Calculated properties

We ran MACE-MPA-0+D3(BJ) (machine-learned potential) on 1T-SnSe2 (P-3m1) (+4.5% shear strain between [1-100] and [11-20]) (remark: without LO-TO splitting) and found that its highest zone-center phonon frequency is 214 cm⁻¹.
We ran r2SCAN+rVV10 on an atomically thin sheet of vanadium(III) oxybromide (+1.5% in-plane biaxial strain) and found that its net magnetic moment is 0.7 μB per atom.